Formula & Space group & Theory & Computed band gap [eV] \\
\hline
CuNOF4 & Cc & HSE06 hybrid DFT & 3.49 \\
SOF$_{2}$ & Pmn2$_{1}$, no. 31 & HSE06+D3 & 6.97 \\
SiTe$_{2}$ & P2$_{1}$/c, no. 14 & G0W0 with spin-orbit coupling & 1.80 \\
Cs$_{3}$MoO$_{4}$ & P$\bar{1}$, no. 2 & r2SCAN+U & 1.30 \\
LaAl3N4 & P3121 & r2SCAN meta-GGA & 2.40 \\
AuS & P21/c & HSE06 hybrid DFT & 0.82 \\
LiY3MgAs4 & R3m & HSE06 hybrid DFT & 0.00 \\
La6Mg3W4N16 & I-43d & r2SCAN meta-GGA & 2.81 \\
ZnBeSe$_{2}$ & R3m, no. 160 & r2SCAN+rVV10 & 2.81 \\
Cs$_{3}$RbAuCl$_{3}$ & Pm$\bar{3}$m, no. 221 & r2SCAN meta-GGA & 3.28 \\
LaSc$_{2}$AlTe$_{6}$ & Cmc2$_{1}$, no. 36 & HSE06 hybrid DFT & 1.17 \\
Pd$_{2}$Au$_{3}$ & Cmcm, no. 63 & r2SCAN meta-GGA & 0.00 \\